First-principles data

rhombohedral Sr<sub>3</sub>Rh<sub>7</sub>Cu<sub>2</sub> (space group #166), under an applied pressure of 2.5 GPa by HSE06 -> computed band gap 0.00 eV
trigonal SnY<sub>4</sub>S<sub>7</sub> (space group #164) by r²SCAN+rVV10 -> hole mass (harmonic mean over directions) 1.356 m_e
orthorhombic ordered Ga<sub>0.25</sub>Al<sub>0.75</sub>P (space group #25), +1.5% isotropic strain within the (100) plane by QSGW -> computed smallest direct gap 2.381 eV
RuAlCo (space group Pmm2) by PBEsol (remark: not the ground state) -> density of states within about 0.2 eV of the Fermi level 0.636 states/eV per atom, spin polarisation near the Fermi level 2.84 %, largest spin moment on one atom 1.001 μB
tetragonal V<sub>2</sub>Mn (space group #139) by MACE-MPA-0 (machine-learned potential) (remark: without LO-TO splitting) -> top optical phonon 322 cm⁻¹
rhombohedral Y<sub>2</sub>CoPd<sub>3</sub> (space group #166) by PBEsol -> bulk modulus 133 GPa
tetragonal CuCoC<sub>4</sub>N<sub>4</sub>Se<sub>4</sub> (space group #82) by HSE06 -> net moment 0.29 μB per atom
monoclinic Cd<sub>3</sub>Hg<sub>3</sub>Se<sub>2</sub>Te<sub>4</sub> (space group #8) by r2SCAN -> volume 33.2 Å³ per atom
triclinic CH<sub>8</sub>N<sub>4</sub>O<sub>4</sub>S (space group #2) by r²SCAN+rVV10 -> volume 8.5 Å³ per atom
triclinic C<sub>4</sub>H<sub>5</sub>N<sub>3</sub>O<sub>2</sub> (space group #1), under an applied pressure of 3 GPa by rVV10 (remark: doubtful: it relaxed to a cell whose proportions differ from the given one's by over 8%; without LO-TO splitting) -> top optical phonon 3170 cm⁻¹
tetragonal CsRbMnCl<sub>4</sub>Br<sub>2</sub> (space group #119), keeping the CsKMnCl<sub>4</sub>Br<sub>2</sub> lattice by PBEsol+U -> largest spin moment on one atom 3.570 μB
monoclinic La<sub>4</sub>Bi<sub>3</sub>Te (space group #13) by r2SCAN -> volume 36.3 Å³ per atom
tetragonal MgMn<sub>2</sub>B<sub>2</sub> (space group #139) by PBEsol -> density of states within about 0.2 eV of the Fermi level 0.646 states/eV per atom, spin polarisation near the Fermi level 49.40 %, shear modulus (Hill average) 90.41 GPa, Young's modulus (Hill average) 237.4 GPa, elastic constant C11 266.4 GPa, elastic constant C12 220.0 GPa
tetragonal TaRuCo<sub>2</sub> (space group #123), -1.2% uniaxial strain parallel to [100] by rSCAN -> density of states within about 0.2 eV of the Fermi level 0.942 states/eV per atom, mean Fermi velocity 3.432 10⁵ m/s
monoclinic Ir<sub>7</sub>Ni<sub>3</sub> (space group #12), biaxially strained by +2.25% in the (001) plane, cell otherwise fixed by r2SCAN -> density of states within about 0.2 eV of the Fermi level 1.039 states/eV per atom, spin polarisation near the Fermi level -13.09 %, largest spin moment on one atom 0.829 μB
KGaSe2 (space group I-42d) by PBEsol -> computed band gap 1.73 eV